We ran GLLB-SC on Ba₂MgS₄Sr (P2/m) and found that its hole effective mass (harmonic mean over directions) is 0.674 m₀.